With PBE+D3(BJ), we obtain for InGa3TeSe3 in P3m1 (under -0.75% of biaxial strain in the (0001) plane (on the ordered crystal's own axes)) a computed maximum bandgap in the neighbourhood of the Fermi energy of 0.535 eV and a computed energy gap between occupied and unoccupied states of 0.535 eV.

With HSE06, we obtain for a sheet of Mo4SeS3Te4 a computed maximum bandgap in the neighbourhood of the Fermi energy of 1.773 eV and a computed energy gap between occupied and unoccupied states of 1.773 eV.